Computed values

DFT (PBEsol) predicts that Ta8V3Mo intermetallic (space group I4mm) has a density of states within about 0.4 eV of the Fermi level of 1.333 states/eV per atom, a shear modulus (Hill average) of 63.43 GPa, a Young's modulus (Hill average) of 172.7 GPa, a highest zone-centre vibration of the computed cell of 235.2 cm⁻¹, an energy of mixing from Ta2Mo and Ta2V in the P4/mmm structure of 0.684 meV/atom and a Poisson's ratio (Hill average) of 0.361.
DFT (r2SCAN) predicts that Cu substituting for Pt (4-fold site) in Y2Pt3AuAl4 (space group P-4m2) (1 in 12) has a density of states within about 0.4 eV of the Fermi level of 0.541 states/eV per atom.
DFT (PBEsol) gives ZrPd14Sn intermetallic (space group P4/mmm) a density of states within about 0.4 eV of the Fermi level of 1.006 states/eV per atom.
BEEF-vdW gives Mg2Rh5AlB2 (magnesium rhodium aluminum boride) (space group P4/mbm) a density of states within about 0.4 eV of the Fermi level of 0.279 states/eV per atom.
hybrid DFT (HSE06) gives a neutral missing Sc atom (VSc) (next to 3 S and 2 Se) in Sc8Se3S4 (space group C2/m) (periodic cell with 30 atoms) a density of states within about 0.4 eV of the Fermi level of 0.369 states/eV per atom.
DFT (r2SCAN) predicts that Hf2VC3 (hafnium vanadium carbide) (space group I4/mmm) has a density of states within about 0.4 eV of the Fermi level of 0.385 states/eV per atom.
HISS gives a neutral In vacancy (next to 2 Ge and 4 S) in In4GeS3 (space group I4/mmm) (32-atom cell) a density of states within about 0.4 eV of the Fermi level of 0.173 states/eV per atom.
vdW-DF-cx predicts that In5CN4 (space group I4/m) has a density of states within about 0.4 eV of the Fermi level of 0.395 states/eV per atom.
hybrid DFT (HSE06) gives a Bi dopant on a Ti site (BiTi) in HfNb2TiO8 (hafnium niobium titanium oxide) (space group Cmm2) (on 1 of 4 sublattice sites) a density of states within about 0.4 eV of the Fermi level of 0.063 states/eV per atom, a spin polarisation near the Fermi level of 97.88 %, a net spin moment of the cell of 7 μB and a largest spin moment on one atom of 0.809 μB.
hybrid DFT (HSE06) predicts that a neutral missing Zn atom (VZn) (5-fold site) in Ca2Zn3Ga4Al intermetallic (space group P-4m2) (periodic cell with 40 atoms) has a density of states within about 0.4 eV of the Fermi level of 0.267 states/eV per atom.
hybrid DFT (HSE06) predicts that a neutral As-on-Rh antisite (AsRh) in ZrRhAs (zirconium rhodium arsenide) (space group P31m) (periodic cell with 27 atoms) (remark: doubtful: the average over energy may be far from the value at the Fermi level itself, and can even change the other way) has a density of states within about 0.4 eV of the Fermi level of 0.361 states/eV per atom.
DFT-LDA predicts that Ti5NbCN5 (space group P3m1) (remark: doubtful: the k-mesh, or the interpolation on it, may be too coarse) has a density of states within about 0.4 eV of the Fermi level of 0.386 states/eV per atom.
DFT-LDA gives PtNiCu2Al6 intermetallic (space group P3m1) a density of states within about 0.4 eV of the Fermi level of 0.205 states/eV per atom.
DFT (PBEsol) gives a neutral native Ca interstitial (Ca_i) in Ca2Ag4Al5 intermetallic (space group Fmmm) (periodic cell with 33 atoms) a density of states within about 0.4 eV of the Fermi level of 0.349 states/eV per atom.
MS0 gives W substituting for Ta in TaRhAl2 (space group P4/mmm) (1 in 8) a density of states within about 0.4 eV of the Fermi level of 0.343 states/eV per atom.
DFT-LDA predicts that HfNbSe2Te2 (space group Cm) (remark: doubtful: the average over energy may be far from the value at the Fermi level itself, and can even change the other way) has a density of states within about 0.4 eV of the Fermi level of 0.516 states/eV per atom.
revTPSS predicts that ScCuAgAl3 (space group P63/mmc) has a density of states within about 0.4 eV of the Fermi level of 0.313 states/eV per atom.
DFT (r2SCAN) gives a neutral Sn-on-Au antisite (SnAu) (next to 1 Ag, 6 In and 1 Sn) in AgIn6Au5Sn3 intermetallic (space group P1) (periodic cell with 30 atoms) a density of states within about 0.4 eV of the Fermi level of 0.319 states/eV per atom.
optB88-vdW predicts that 1T-tantalum(IV) sulfide has a density of states within about 0.4 eV of the Fermi level of 0.470 states/eV per atom.
DFT (r2SCAN) gives RuCu8Al3 intermetallic (space group P3m1) a density of states within about 0.4 eV of the Fermi level of 0.346 states/eV per atom.
BEEF-vdW gives GeCr2VS6 (space group R3) a density of states within about 0.4 eV of the Fermi level of 0.369 states/eV per atom, a spin polarisation near the Fermi level of 56.10 % and a largest spin moment on one atom of 2.782 μB.
DFT (PBEsol) gives an Ag dopant on an Au site (AgAu) (site 2 of 2) in Sc5ZrAu4 intermetallic (space group P4/mmm) (on 1 of 16 sublattice sites) a density of states within about 0.4 eV of the Fermi level of 0.947 states/eV per atom.
DFT (r2SCAN) gives a neutral Zn vacancy (next to 12 Zn) in HfAgZn14 (space group Amm2) (32-atom cell) a density of states within about 0.4 eV of the Fermi level of 0.305 states/eV per atom.
rVV10 gives an I dopant on a Te site (ITe) (site 1 of 2) in Pt4SSe5Te2 (space group P3m1) (on 1 of 6 sublattice sites) a density of states within about 0.4 eV of the Fermi level of 0.357 states/eV per atom.
DFT (r2SCAN) gives Tl substituting for Al in Co2AlSi2 (space group P-3m1) (1 in 6) a density of states within about 0.4 eV of the Fermi level of 0.325 states/eV per atom.
hybrid DFT (HSE06) predicts that Nb substituting for Mo in MoPt2Cu (space group P4/mmm) (1 in 8) has a density of states within about 0.4 eV of the Fermi level of 0.439 states/eV per atom.
DFT (r2SCAN) predicts that MgRhGa intermetallic (space group P31m) has a density of states within about 0.4 eV of the Fermi level of 0.365 states/eV per atom.
r2SCAN-L predicts that CoNi2Al4 intermetallic (space group C2/m) has a density of states within about 0.4 eV of the Fermi level of 0.271 states/eV per atom.
r2SCAN+SOC gives a P dopant on a N site (PN) in Z-phase NbCrN (on 1 of 8 sublattice sites) a density of states within about 0.4 eV of the Fermi level of 0.380 states/eV per atom.
DFT (r2SCAN) predicts that LaFe intermetallic (space group P63/mmc) has a density of states within about 0.4 eV of the Fermi level of 0.875 states/eV per atom, a spin polarisation near the Fermi level of -11.06 % and a largest spin moment on one atom of 1.589 μB.
DFT (PBEsol) gives Ni substituting for Co (site 3 of 4) in CoPt (space group R3m) (6.25% Ni) a density of states within about 0.4 eV of the Fermi level of 1.131 states/eV per atom, a spin polarisation near the Fermi level of -48.98 %, a net spin moment of the cell of 31.42 μB and a largest spin moment on one atom of 1.923 μB.
hybrid DFT (HSE06) predicts that a Sb dopant on a P site (SbP) in rock-salt indium(III) phosphide (space group Fm-3m) (on 1 of 16 sublattice sites) has a density of states within about 0.4 eV of the Fermi level of 0.395 states/eV per atom.